Calculated properties

When an O atom (neighbours Ga at 1.85 Å (which has 4 O), In at 2.12 Å (5 O), In at 2.25 Å (6 O)) in amorphous InGaZnO_x (In/Ga/Zn molar ratio 3/2/1) (defect-free, quenched sample 8, 1 eV broadening, energy scale calibrated to ZnO's measured peak) is calculated with r²SCAN with a full core hole (remark: not checked against measurements; a learned potential made the glass), the peak absorption cross section at the oxygen K edge (1st peak out of 3) is 1.01 Mb, the X-ray absorption cross-section σ at the 2nd of 3 O K-edge peaks is 0.81 Mb and the σ<sub>abs</sub> at the 3rd of 3 O K-edge peaks is 0.37 Mb.
We ran LAK with a full core hole on r²SCAN geometries on an O atom (neighbours Ga at 1.85 Å (which has 4 O), Ga at 2.02 Å (4 O), Ga at 2.06 Å (5 O), Ga at 2.13 Å (6 O)) in amorphous Ga-Zn-O with Ga:Zn = 5:1 (defect-free, quenched sample 8, 1 eV broadening, energy scale calibrated to ZnO's measured peak) (remark: not checked against measurements; a learned potential made the glass) and found that its peak absorption cross section at the oxygen K edge (1st peak out of 3) is 1.36 Mb, its X-ray absorption cross-section σ at the 2nd of 3 O K-edge peaks is 1.03 Mb and its σ<sub>abs</sub> at the 3rd of 3 O K-edge peaks is 0.55 Mb.
When an O atom (neighbours Ga at 1.85 Å (which has 4 O), In at 2.10 Å (4 O), In at 2.49 Å (6 O)) in amorphous InGaZnO_x (In/Ga/Zn molar ratio 4/1/1) (defect-free, quenched sample 7, 1 eV broadening, energy scale calibrated to ZnO's measured peak) is calculated with r²SCAN with a full core hole (remark: not checked against measurements; a learned potential made the glass), the peak absorption cross section at the oxygen K edge (1st peak out of 4) is 1.13 Mb, the X-ray absorption cross-section σ at the 2nd of 4 O K-edge peaks is 0.62 Mb, the σ<sub>abs</sub> at the 3rd of 4 O K-edge peaks is 0.48 Mb and the O K-edge NEXAFS peak height (absolute cross section, 4th of 4 peaks) is 0.36 Mb.
We ran r²SCAN with half a core hole on an O atom (neighbours Ga at 1.82 Å (which has 4 O), Ga at 1.97 Å (5 O), In at 2.19 Å (5 O)) in amorphous In-Ga-O with In:Ga = 1:5 (defect-free, quenched sample 4, 1 eV broadening, energy scale calibrated to ZnO's measured peak) (remark: not checked against measurements; a learned potential made the glass) and found that its peak absorption cross section at the oxygen K edge (1st peak out of 4) is 0.75 Mb, its X-ray absorption cross-section σ at the 2nd of 4 O K-edge peaks is 1.15 Mb, its σ<sub>abs</sub> at the 3rd of 4 O K-edge peaks is 0.99 Mb and its O K-edge NEXAFS peak height (absolute cross section, 4th of 4 peaks) is 0.47 Mb.
When an O atom (of a hydroxyl; neighbours Zn at 1.97 Å (which has 4 O), In at 2.12 Å (4 O), In at 2.49 Å (6 O); H at 0.975 Å; 0.97 Å from the defect) at interstitial H (charge +1; as a hydroxyl; nearest metals Zn at 2.4 Å, In at 2.6 Å, In at 2.9 Å, In at 3.1 Å and Ga at 3.2 Å) in low-density a-InGaZnO<sub>4</sub> (ρ = 5.24 g/cm³) (1 eV broadening, energy scale calibrated to ZnO's measured peak) is calculated with r²SCAN with a full core hole (remark: not checked against measurements; a learned potential made the glass), the peak absorption cross section at the oxygen K edge (1st peak out of 2) is 1.36 Mb and the X-ray absorption cross-section σ at the 2nd of 2 O K-edge peaks is 0.59 Mb.
When an O atom (of a hydroxyl; neighbours Zn at 2.02 Å (which has 4 O), Zn at 2.03 Å (4 O), Zn at 2.08 Å (4 O); H at 0.997 Å; 1.0 Å from the defect) at interstitial H (charge +1; as a hydroxyl; nearest metals Zn at 2.3 Å, Zn at 2.4 Å, Zn at 2.6 Å, In at 2.8 Å and Zn at 3.0 Å) in amorphous In-Ga-Zn oxide (In:Ga:Zn = 5:1:3) (1 eV broadening, energy scale calibrated to ZnO's measured peak) is calculated with LAK with a full core hole on r²SCAN geometries (remark: not checked against measurements; a learned potential made the glass), the peak absorption cross section at the oxygen K edge (1st peak out of 2) is 1.07 Mb and the X-ray absorption cross-section σ at the 2nd of 2 O K-edge peaks is 1.62 Mb.
We ran LAK with a full core hole on r²SCAN geometries on an O atom (neighbours In at 2.08 Å (which has 6 O), In at 2.13 Å (5 O), In at 2.14 Å (6 O)) in amorphous InGaZnO_x (In/Ga/Zn molar ratio 2/3/1) (defect-free, quenched sample 1, 1 eV broadening, energy scale calibrated to ZnO's measured peak) (remark: not checked against measurements; a learned potential made the glass) and found that its peak absorption cross section at the oxygen K edge (1st peak out of 2) is 0.90 Mb and its X-ray absorption cross-section σ at the 2nd of 2 O K-edge peaks is 0.63 Mb.
When an O atom (neighbours Ga at 1.81 Å (which has 4 O), Ga at 1.83 Å (4 O), Zn at 1.99 Å (4 O)) in amorphous Ga-Zn oxide (Ga:Zn = 1:2) (defect-free, quenched sample 1, 1 eV broadening, energy scale calibrated to ZnO's measured peak) is calculated with r²SCAN with half a core hole (remark: not checked against measurements; a learned potential made the glass), the peak absorption cross section at the oxygen K edge (1st peak out of 3) is 1.29 Mb, the X-ray absorption cross-section σ at the 2nd of 3 O K-edge peaks is 1.24 Mb and the σ<sub>abs</sub> at the 3rd of 3 O K-edge peaks is 0.42 Mb.
We ran r²SCAN with a full core hole on an O atom (neighbours Zn at 2.00 Å (which has 4 O), Zn at 2.01 Å (4 O), Zn at 2.03 Å (4 O), Zn at 2.07 Å (4 O)) in amorphous Ga-Zn-O with Ga:Zn = 1:5 (defect-free, quenched sample 1, 1 eV broadening, energy scale calibrated to ZnO's measured peak) (remark: not checked against measurements; a learned potential made the glass) and found that its peak absorption cross section at the oxygen K edge (1st peak out of 2) is 1.28 Mb and its X-ray absorption cross-section σ at the 2nd of 2 O K-edge peaks is 0.72 Mb.
We ran r²SCAN with a full core hole on an O atom (neighbours In at 2.10 Å (which has 5 O), In at 2.16 Å (6 O), In at 2.23 Å (6 O), In at 2.38 Å (6 O)) in amorphous In-Zn-O with In:Zn = 5:1 (defect-free, quenched sample 7, rearranged to a lower form, 1 eV broadening, energy scale calibrated to ZnO's measured peak) (remark: not checked against measurements; a learned potential made the glass) and found that its peak absorption cross section at the oxygen K edge (1st peak out of 3) is 0.96 Mb, its X-ray absorption cross-section σ at the 2nd of 3 O K-edge peaks is 0.90 Mb and its σ<sub>abs</sub> at the 3rd of 3 O K-edge peaks is 0.54 Mb.
We ran r²SCAN with half a core hole on an O atom (neighbours In at 2.07 Å (which has 5 O), In at 2.13 Å (6 O), In at 2.14 Å (5 O)) in amorphous In-Ga-O with In:Ga = 3:1 (defect-free, quenched sample 8, 1 eV broadening, energy scale calibrated to ZnO's measured peak) (remark: not checked against measurements; a learned potential made the glass) and found that its peak absorption cross section at the oxygen K edge (1st peak out of 4) is 1.11 Mb, its X-ray absorption cross-section σ at the 2nd of 4 O K-edge peaks is 0.71 Mb, its σ<sub>abs</sub> at the 3rd of 4 O K-edge peaks is 0.90 Mb and its O K-edge NEXAFS peak height (absolute cross section, 4th of 4 peaks) is 0.51 Mb.
When an O atom (neighbours Ga at 1.81 Å (which has 4 O), Zn at 1.89 Å (4 O), Zn at 1.94 Å (4 O)) in amorphous InGaZnO_x (In/Ga/Zn molar ratio 5/1/6) (defect-free, quenched sample 6, 1 eV broadening, energy scale calibrated to ZnO's measured peak) is calculated with LAK with a full core hole on r²SCAN geometries (remark: not checked against measurements; a learned potential made the glass), the peak absorption cross section at the oxygen K edge (1st peak out of 4) is 0.82 Mb, the X-ray absorption cross-section σ at the 2nd of 4 O K-edge peaks is 1.05 Mb, the σ<sub>abs</sub> at the 3rd of 4 O K-edge peaks is 0.43 Mb and the O K-edge NEXAFS peak height (absolute cross section, 4th of 4 peaks) is 0.40 Mb.
We ran LAK with a full core hole on r²SCAN geometries on an O atom (neighbours Ga at 2.01 Å (which has 5 O), In at 2.16 Å (5 O), In at 2.24 Å (4 O), In at 2.34 Å (6 O); 2.62 Å from the defect) at an O vacancy (charge +2; the missing O was bonded to 2 In and 1 Ga; nearest metals In at 2.3 Å, In at 2.4 Å, Ga at 3.3 Å, In at 3.4 Å and In at 3.6 Å) in amorphous In-Ga oxide (In:Ga = 1:1) (1 eV broadening, energy scale calibrated to ZnO's measured peak) (remark: not checked against measurements; a learned potential made the glass) and found that its peak absorption cross section at the oxygen K edge (1st peak out of 3) is 1.21 Mb, its X-ray absorption cross-section σ at the 2nd of 3 O K-edge peaks is 0.62 Mb and its σ<sub>abs</sub> at the 3rd of 3 O K-edge peaks is 0.38 Mb.
When an O atom (neighbours Zn at 1.88 Å (which has 3 O), Zn at 1.99 Å (4 O), In at 2.25 Å (6 O), In at 2.53 Å (5 O); 2.4 Å from the defect) at an O vacancy (charge +2; the missing O was bonded to 1 Ga and 3 Zn; nearest metals Zn at 2.1 Å, Zn at 2.3 Å, Ga at 2.9 Å, Zn at 2.9 Å and Zn at 3.4 Å) in amorphous InGaZnO_x (In/Ga/Zn molar ratio 1/1/2) (1 eV broadening, energy scale calibrated to ZnO's measured peak) is calculated with LAK with a full core hole on r²SCAN geometries (remark: not checked against measurements; a learned potential made the glass), the peak absorption cross section at the oxygen K edge (1st peak out of 3) is 1.26 Mb, the X-ray absorption cross-section σ at the 2nd of 3 O K-edge peaks is 0.78 Mb and the σ<sub>abs</sub> at the 3rd of 3 O K-edge peaks is 0.40 Mb.
When an O atom (neighbours Ga at 1.89 Å (which has 5 O), Zn at 2.10 Å (5 O), In at 2.16 Å (5 O), In at 2.37 Å (6 O)) in amorphous InGaZnO_x (In/Ga/Zn molar ratio 2/1/1) (defect-free, quenched sample 5, 1 eV broadening, energy scale calibrated to ZnO's measured peak) is calculated with r²SCAN with a full core hole (remark: not checked against measurements; a learned potential made the glass), the peak absorption cross section at the oxygen K edge (1st peak out of 3) is 0.89 Mb, the X-ray absorption cross-section σ at the 2nd of 3 O K-edge peaks is 0.85 Mb and the σ<sub>abs</sub> at the 3rd of 3 O K-edge peaks is 0.75 Mb.
We ran LAK with a full core hole on r²SCAN geometries on an O atom (neighbours Ga at 1.84 Å (which has 4 O), Ga at 1.86 Å (4 O), In at 2.27 Å (5 O)) in amorphous In-Ga-Zn oxide (In:Ga:Zn = 2:2:1) (defect-free, quenched sample 6, 1 eV broadening, energy scale calibrated to ZnO's measured peak) (remark: not checked against measurements; a learned potential made the glass) and found that its peak absorption cross section at the oxygen K edge (1st peak out of 4) is 1.00 Mb, its X-ray absorption cross-section σ at the 2nd of 4 O K-edge peaks is 0.83 Mb, its σ<sub>abs</sub> at the 3rd of 4 O K-edge peaks is 0.56 Mb and its O K-edge NEXAFS peak height (absolute cross section, 4th of 4 peaks) is 0.39 Mb.
When an O atom (neighbours Zn at 1.90 Å (which has 4 O), Zn at 2.01 Å (4 O), Zn at 2.02 Å (4 O), In at 2.08 Å (5 O); 2.39 Å from the defect) at an O vacancy (charge +2; the missing O was bonded to 2 In and 2 Zn; nearest metals Zn at 2.1 Å, Zn at 2.5 Å, In at 2.5 Å, Zn at 2.9 Å and In at 2.9 Å) in amorphous In-Zn-O with In:Zn = 1:3 (1 eV broadening, energy scale calibrated to ZnO's measured peak) is calculated with r²SCAN with a full core hole (remark: not checked against measurements; a learned potential made the glass; includes a lasting rearrangement of the glass), the peak absorption cross section at the oxygen K edge (1st peak out of 4) is 0.83 Mb, the X-ray absorption cross-section σ at the 2nd of 4 O K-edge peaks is 0.73 Mb, the σ<sub>abs</sub> at the 3rd of 4 O K-edge peaks is 0.95 Mb and the O K-edge NEXAFS peak height (absolute cross section, 4th of 4 peaks) is 0.48 Mb.
When an O atom (neighbours Ga at 1.93 Å (which has 5 O), In at 2.11 Å (6 O), In at 2.18 Å (5 O); 1.87 Å from the defect) at an O vacancy (charge +2; the missing O was bonded to 3 In and 1 Ga; nearest metals Ga at 2.1 Å, In at 2.2 Å, In at 2.6 Å, In at 2.6 Å and Ga at 3.3 Å) in amorphous In-Ga-O with In:Ga = 2:1 (1 eV broadening, energy scale calibrated to ZnO's measured peak) is calculated with r²SCAN with half a core hole (remark: not checked against measurements; a learned potential made the glass), the peak absorption cross section at the oxygen K edge (1st peak out of 4) is 1.22 Mb, the X-ray absorption cross-section σ at the 2nd of 4 O K-edge peaks is 0.86 Mb, the σ<sub>abs</sub> at the 3rd of 4 O K-edge peaks is 0.66 Mb and the O K-edge NEXAFS peak height (absolute cross section, 4th of 4 peaks) is 0.45 Mb.
When an O atom (neighbours Zn at 1.90 Å (which has 4 O), In at 2.10 Å (5 O), In at 2.15 Å (6 O)) in amorphous In-Zn-O with In:Zn = 2:1 (defect-free, quenched sample 2, 1 eV broadening, energy scale calibrated to ZnO's measured peak) is calculated with r²SCAN with half a core hole (remark: not checked against measurements; a learned potential made the glass), the peak absorption cross section at the oxygen K edge (1st peak out of 2) is 1.10 Mb and the X-ray absorption cross-section σ at the 2nd of 2 O K-edge peaks is 1.00 Mb.
When an O atom (neighbours Ga at 1.83 Å (which has 4 O), Ga at 1.93 Å (5 O), In at 2.30 Å (5 O), In at 2.58 Å (7 O)) in amorphous In-Ga-Zn oxide (In:Ga:Zn = 2:1:2) (defect-free, quenched sample 5, 1 eV broadening, energy scale calibrated to ZnO's measured peak) is calculated with LAK with a full core hole on r²SCAN geometries (remark: not checked against measurements; a learned potential made the glass), the peak absorption cross section at the oxygen K edge (1st peak out of 3) is 1.14 Mb, the X-ray absorption cross-section σ at the 2nd of 3 O K-edge peaks is 0.70 Mb and the σ<sub>abs</sub> at the 3rd of 3 O K-edge peaks is 0.65 Mb.
We ran r²SCAN with half a core hole on the mean spectrum of 8 random O atoms in amorphous Ga-Zn-O with Ga:Zn = 1:1 (defect-free, quenched sample 5, 1 eV broadening, energy scale calibrated to ZnO's measured peak) (remark: not checked against measurements; a learned potential made the glass) and found that its O K-edge XAS cross section at the maximum of the sole peak is 1.12 Mb.